Simulation summary

PuSbOSe2 (space group P4/nmm) by r²SCAN+rVV10 => n(Sb 5p) per atom summed over filled states 2.3, mean energy of the filled antimony 5p states measured from the Fermi level -4.13 eV, n(O 2p) per atom summed over filled states 4.7, mean energy of the filled oxygen 2p states measured from the Fermi level -4.79 eV, n(Se 4p) per atom summed over filled states 4.4, mean energy of the filled selenium 4p states measured from the Fermi level -3.38 eV